First-principles data

| crystal | symmetry | measured | theory | remark | result |
|---|---|---|---|---|---|
| K2LaO6I | No. 225 | - | DFT (PBEsol) | - | G_VRH 56.77 GPa; VRH-averaged elastic modulus E 145.9 GPa; C11 243.2 GPa; C12 48.25 GPa |
| Zr6Al2P | No. 189 | - | MACE-MPA-0 (machine-learned potential) | - | G_VRH 50.12 GPa; VRH-averaged elastic modulus E 129.7 GPa; C11 175.8 GPa; C12 71.02 GPa; C13 84.06 GPa; C33 123.7 GPa |
| Ta3Nb4Co6 | No. 166 | - | PET-OMat-S (machine-learned potential) | - | G_VRH 85.72 GPa; VRH-averaged elastic modulus E 224.5 GPa; C11 328.9 GPa; C12 124.2 GPa; C13 130.9 GPa; C33 338.0 GPa |
| YCo2P2 | P4/nmm | - | SevenNet-0 (machine-learned potential) | - | G_VRH 41.25 GPa; VRH-averaged elastic modulus E 114.0 GPa; C11 240.8 GPa; C12 122.0 GPa; C13 122.0 GPa; C33 241.5 GPa |
| LiCu2TaSe3S | No. 8 | - | SevenNet-0 (machine-learned potential) | - | G_VRH 9.81 GPa; VRH-averaged elastic modulus E 25.06 GPa; highest Γ-point phonon frequency of the simulation cell 373.9 1/cm; excess enthalpy over a mechanical mixture of P-42m LiCu2TaSe4 and P-42m LiCu2TaS4 -1.910 meV per atom; Poisson's ratio (Hill) 0.278; longitudinal acoustic velocity (polycrystalline average) 2.570 km s⁻¹ |
| Cu2GeO3 | Cc | - | DFT (PBEsol) | - | G_VRH 22.59 GPa; VRH-averaged elastic modulus E 61.54 GPa; Poisson's ratio (Hill) 0.362; longitudinal acoustic velocity (polycrystalline average) 4.319 km s⁻¹; transverse acoustic velocity vT in polycrystalline form 2.007 km s⁻¹; θD^el 292.1 K |
| RbKScSbTe4 | No. 10 | - | PET-OMAD-S+D3(BJ) (machine-learned potential) | - | G_VRH 20.65 GPa; VRH-averaged elastic modulus E 51.67 GPa; highest Γ-point phonon frequency of the simulation cell 213.0 1/cm; excess enthalpy over a mechanical mixture of P2/m K2ScSbTe4 and P2/m Rb2ScSbTe4 7.062 meV per atom; Poisson's ratio (Hill) 0.251; longitudinal acoustic velocity (polycrystalline average) 3.462 km s⁻¹ |
| HgHfTiAg | No. 35 | - | MACE-MPA-0 (machine-learned potential) | - | G_VRH 34.26 GPa; VRH-averaged elastic modulus E 91.18 GPa; C11 145.0 GPa; C12 53.06 GPa; C13 79.58 GPa; C33 98.18 GPa |
| AlGaSeSTe | No. 9 | - | SevenNet-0 (machine-learned potential) | - | G_VRH 12.98 GPa; VRH-averaged elastic modulus E 31.85 GPa; highest Γ-point phonon frequency of the simulation cell 371.5 1/cm; excess enthalpy over a mechanical mixture of Cc Ga2SeSTe and Cc Al2SeSTe 6.073 meV per atom; Poisson's ratio (Hill) 0.227; longitudinal acoustic velocity (polycrystalline average) 3.073 km s⁻¹ |
| In2Al2GaP3S3 | No. 25 | - | PET-MAD-S 1.6 (machine-learned potential) | - | G_VRH 26.43 GPa; VRH-averaged elastic modulus E 67.11 GPa; highest Γ-point phonon frequency of the simulation cell 446.8 1/cm; excess enthalpy over a mechanical mixture of Pmm2 In2Ga3P3S3 and Pmm2 In2Al3P3S3 -9.316 meV per atom; Poisson's ratio (Hill) 0.270; longitudinal acoustic velocity (polycrystalline average) 4.871 km s⁻¹ |
| K2IrBr6 | No. 12 | - | SevenNet-0 (machine-learned potential) | doubtful: the cell is unstable against strain in DFT | G_VRH 1.82 GPa; VRH-averaged elastic modulus E 5.11 GPa; Poisson's ratio (Hill) 0.408; longitudinal acoustic velocity (polycrystalline average) 1.687 km s⁻¹; transverse acoustic velocity vT in polycrystalline form 0.663 km s⁻¹; θD^el 69.41 K |
| Ti4Co3NiSi4 | No. 6 | - | PET-OMat-S (machine-learned potential) | - | G_VRH 92.34 GPa; VRH-averaged elastic modulus E 234.6 GPa; highest Γ-point phonon frequency of the simulation cell 431.2 1/cm; excess enthalpy over a mechanical mixture of Pnma TiCoSi and Pnma TiNiSi 3.385 meV per atom; Poisson's ratio (Hill) 0.271; longitudinal acoustic velocity (polycrystalline average) 7.173 km s⁻¹ |
| Ti3MoCo2Si2Ge | No. 6 | - | SevenNet-0 (machine-learned potential) | - | G_VRH 40.01 GPa; VRH-averaged elastic modulus E 110.8 GPa; highest Γ-point phonon frequency of the simulation cell 412.0 1/cm; Poisson's ratio (Hill) 0.385; longitudinal acoustic velocity (polycrystalline average) 5.764 km s⁻¹; transverse acoustic velocity vT in polycrystalline form 2.496 km s⁻¹ |
| CrPt3 | No. 194 | - | MACE-MPA-0 (machine-learned potential) | - | G_VRH 79.73 GPa; VRH-averaged elastic modulus E 214.0 GPa; C11 392.7 GPa; C12 178.1 GPa; C13 138.7 GPa; C33 347.8 GPa |
| SnGe2SSe5 | No. 8 | - | rev-vdW-DF2 | - | G_VRH 19.16 GPa; VRH-averaged elastic modulus E 48.70 GPa; highest Γ-point phonon frequency of the simulation cell 297.8 1/cm; excess enthalpy over a mechanical mixture of P31m Sn3SSe5 and P31m Ge3SSe5 11.45 meV per atom; Poisson's ratio (Hill) 0.271 |
| Cu2Ga4P2Se3S | No. 5 | - | PET-OMAD-S (machine-learned potential) | - | G_VRH 33.90 GPa; VRH-averaged elastic modulus E 88.23 GPa; highest Γ-point phonon frequency of the simulation cell 357.2 1/cm; excess enthalpy over a mechanical mixture of I-4m2 CuGa2PSe2 and I-4m2 CuGa2PS2 0.364 meV per atom; Poisson's ratio (Hill) 0.301; longitudinal acoustic velocity (polycrystalline average) 4.886 km s⁻¹ |
| CaCoMnGe2 | No. 119 | - | PET-OMat-S (machine-learned potential) | - | G_VRH 44.80 GPa; VRH-averaged elastic modulus E 114.6 GPa; C11 139.4 GPa; C12 46.65 GPa; C13 67.13 GPa; C33 136.7 GPa |
| CsPbBr3 | No. 63 | CsPbBr3 (Pnma): Young's modulus = 15.8 GPa | DFT (r2SCAN) | - | G_VRH 7.18 GPa; VRH-averaged elastic modulus E 18.91 GPa; Poisson's ratio (Hill) 0.317; longitudinal acoustic velocity (polycrystalline average) 2.324 km s⁻¹; transverse acoustic velocity vT in polycrystalline form 1.204 km s⁻¹; θD^el 118.4 K |
| Fe6Pt2PdNi | No. 99 | - | MACE-MPA-0 (machine-learned potential) | - | G_VRH 74.76 GPa; VRH-averaged elastic modulus E 197.3 GPa; C11 292.4 GPa; C12 77.52 GPa; C13 166.2 GPa; C33 247.3 GPa |
| HfTiCu3 | No. 129 | - | MACE-MPA-0 (machine-learned potential) | - | G_VRH 45.59 GPa; VRH-averaged elastic modulus E 122.4 GPa; C11 152.1 GPa; C12 117.3 GPa; C13 112.6 GPa; C33 182.1 GPa |
| RhCo4Pt3 | C2/m | - | MACE-MPA-0 (machine-learned potential) | - | G_VRH 97.37 GPa; VRH-averaged elastic modulus E 255.8 GPa; Poisson's ratio (Hill) 0.313; longitudinal acoustic velocity (polycrystalline average) 5.013 km s⁻¹; transverse acoustic velocity vT in polycrystalline form 2.613 km s⁻¹; θD^el 366.1 K |
| PdAu3Sn6 | No. 14 | - | MACE-MPA-0 (machine-learned potential) | - | G_VRH 13.90 GPa; VRH-averaged elastic modulus E 38.58 GPa; Poisson's ratio (Hill) 0.388; longitudinal acoustic velocity (polycrystalline average) 2.776 km s⁻¹; transverse acoustic velocity vT in polycrystalline form 1.189 km s⁻¹; θD^el 139.1 K |
| RbK2NbO4 | I-42m | - | SevenNet-l3i5 (machine-learned potential) | - | G_VRH 9.11 GPa; VRH-averaged elastic modulus E 25.04 GPa; C11 53.49 GPa; C12 27.87 GPa; C13 30.81 GPa; C33 30.89 GPa |
| In3Ga3PAs5 | No. 8 | - | DFT (PBEsol) | - | G_VRH 33.04 GPa; VRH-averaged elastic modulus E 84.26 GPa; Poisson's ratio (Hill) 0.275; Vickers hardness (empirical model) 4.990 GPa |
| NaCdPS4 | No. 82 | - | MACE-MPA-0 (machine-learned potential) | - | G_VRH 5.51 GPa; VRH-averaged elastic modulus E 15.35 GPa; C11 35.03 GPa; C12 17.43 GPa; C13 20.41 GPa; C33 28.98 GPa |
| MnPd4Cu4 | No. 139 | - | MACE-MPA-0 (machine-learned potential) | - | G_VRH 57.93 GPa; VRH-averaged elastic modulus E 153.4 GPa; C11 249.9 GPa; C12 69.08 GPa; C13 121.4 GPa; C33 184.4 GPa |
| Cd2Ge2P3As | No. 5 | - | PET-MAD-S 1.6 (machine-learned potential) | - | G_VRH 33.24 GPa; VRH-averaged elastic modulus E 85.74 GPa; highest Γ-point phonon frequency of the simulation cell 365.2 1/cm; Poisson's ratio (Hill) 0.290; longitudinal acoustic velocity (polycrystalline average) 4.822 km s⁻¹; transverse acoustic velocity vT in polycrystalline form 2.625 km s⁻¹ |
| MgTi2Sn | No. 123 | - | PET-MAD-S 1.6 (machine-learned potential) | - | G_VRH 54.03 GPa; VRH-averaged elastic modulus E 135.1 GPa; C11 136.1 GPa; C12 68.85 GPa; C13 63.54 GPa; C33 147.8 GPa |
| InSbSTe2 | No. 6 | - | PET-MAD-S 1.6+D3(BJ) (machine-learned potential) | - | G_VRH 14.31 GPa; VRH-averaged elastic modulus E 37.47 GPa; Poisson's ratio (Hill) 0.309 |
| FeCoPt | P-6m2 | - | EAM (force field) | - | G_VRH 60.53 GPa; VRH-averaged elastic modulus E 167.2 GPa; C11 385.7 GPa; C12 210.9 GPa; C13 138.0 GPa; C33 376.0 GPa |
| In2PSb | No. 164 | - | PET-OMat-S (machine-learned potential) | - | G_VRH 13.19 GPa; VRH-averaged elastic modulus E 36.41 GPa; C11 65.34 GPa; C12 48.83 GPa; C13 39.32 GPa; C33 69.00 GPa |
| FePt5Ni6 | No. 71 | - | EAM (force field) | - | G_VRH 52.52 GPa; VRH-averaged elastic modulus E 145.1 GPa; Poisson's ratio (Hill) 0.381; longitudinal acoustic velocity (polycrystalline average) 4.178 km s⁻¹; transverse acoustic velocity vT in polycrystalline form 1.831 km s⁻¹; θD^el 267.2 K |